Computed values

Within r2SCAN meta-GGA, triclinic ZnBa2B6O12 (space group P-1) is found to have an occupation n_5p per Ba atom of 5.9, an occupied Ba 5p band centre relative to the VBM of -10.16 eV, an occupation n_3d per Zn atom of 9.9, an occupied Zn 3d band centre relative to the VBM of -4.57 eV, an occupation n_2p per B atom of 1.1 and an occupied B 2p band centre relative to the VBM of -5.22 eV.

Within r2SCAN meta-GGA, orthorhombic NiLuGe (space group Pnma) is found to have a nearest-neighbour bond length d(Ni–Ge) of 2.41 Å and a nearest-neighbour bond length d(Lu–Ni) of 2.85 Å.

Within r²SCAN shifted to the HSE06 gap, YTaO4 (space group P21/c) is found to have a static index of refraction (electronic only) of 2.05, an optical dielectric constant of 4.21, a refractive index n (λ = 589 nm) of 2.10, a Δn (long-wavelength limit) of 0.105, an optical birefringence at 589 nm of 0.110 and an Abbe's number of 32.

hexagonal PdYAs (space group P-62m) was studied in r2SCAN meta-GGA, where its barycentre of the filled part of the As 4p band referenced to the Fermi energy equals -3.77 eV.